Calculated properties

compound & case & method & remark & result \\
\hline
amorphous SiO2 with 4.1 OH per nm² & band of the Si-O stretch of OH bonded to Si (mixed with the bend of OH bonded to Si; motion of the slab's own bonds; the lower in wavenumber of 2 such; one mode per cell) at the reacting site before the step O-H* + (O)2MoCl3* → (O)3MoCl2* + HCl (earlier: MoCl5 binds at O-H and loses Cl as HCl, then the grafted group loses Cl as HCl to another O-H), 1.5 nm² cell & DFT-PBEsol & one small patch, and a learned potential made the glass & mean length of the bonds involved in the stretch 1.639 Å \\
uncovered (110) face of molybdenum & band of the antisymmetric C-H stretch of CH2 bonded to C and three Mo (one mode per cell) at the reacting site before the step Et* + H* → C2H6 (earlier: C2H6 dissociates at a bond to H), cell covering 1.1 square nanometres & r2SCAN+rVV10 & - & mean length of the bonds involved in the stretch 1.126 Å; bond-projected interatomic force constant in Cartesian coordinates 22.3 eV/Å² \\
clean Si(001)-2×1 & band of the antisymmetric Ge-H stretch of GeH2 bonded to two Ge (mixed with the antisymmetric Ge-H stretch of GeH2 bonded to Ge; one mode per cell) at the reacting site after the step Ge2H6(g) → Ge2H5* + H* (at the two atoms of one dimer (bare Si and bare Ge)), 2.4 nm² cell & DFT-PBEsol & the product may have lower forms & mean length of the bonds involved in the stretch 1.538 Å \\
amorphous InGaZnO4 with 6.9 OH per nm² & band of the O-H stretch of hydrogen-bonded OH bonded to Ga and In (one mode per cell) at the reacting site after the step O-GaMe2* + H2O → O-GaMe(OH)* + CH4 (earlier: GaMe3 binds at O-H and loses Me as CH4), 1.2 nm² cell & rev-vdW-DF2 & one small patch, and a learned potential made the glass; the product may have lower forms & mean length of the bonds involved in the stretch 0.992 Å \\